Calculated properties

1. In2GaAs3 in Cc, (010) surface, 19.0 Å film: DFT (PBEsol) surface energy σ 0.60 J m⁻²
2. rock-salt cesium iodide(001) surface, 11.4 Å film: DFT (PBE) (remark: doubtful: it includes the strain energy of another functional's geometry) surface energy σ 0.06 J m⁻²
3. full-Heusler VMn2Si(110) surface, 4.0 Å film: DFT (PBE) (remark: doubtful: it includes the strain energy of another functional's geometry) surface energy σ 2.54 J m⁻²
4. aluminum(001) surface in Fm-3m, No. 225, 12.1 Å film: DFT-LDA (remark: doubtful: it includes the strain energy of another functional's geometry) surface energy σ 1.12 J m⁻²; vs observed: Al (fcc, Fm-3m): mean surface energy = 1.169 J/m² (polycrystal, ultrasonic measurement)
5. chalcopyrite zinc tin arsenide(110) surface, 8.3 Å film: rSCAN (remark: doubtful: it includes the strain energy of another functional's geometry) surface energy σ 0.66 J m⁻²
6. TaWN2(11-20) surface in P3m1, No. 156, 7.6 Å film: DFT (r2SCAN) (remark: doubtful: it includes the strain energy of another functional's geometry) surface energy σ 1.19 J m⁻²
7. PdNiAlBi(100) surface in Pmn21, No. 31, 12.5 Å film: DFT (PBE) surface energy σ 0.93 J m⁻²
8. Pt2Mo-type VNi2(001) surface, 7.5 Å film: DFT (PBE) (remark: doubtful: it includes the strain energy of another functional's geometry) surface energy σ 2.95 J m⁻²